Calculated properties

Compound; Symmetry; Case; Method; Remark; Total magnetization of the cell [μB]; Largest local spin magnetic moment μ_spin [μB]
GeMg2O6Si; No. 146; point defect In_Ge, on 1 of 4 sublattice sites; LAK; -; 1; 0.102
GeSi3; No. 5; point defect F_i⁰, 24 atoms per supercell; DFT (LDA); doubtful; 0.001; 0.000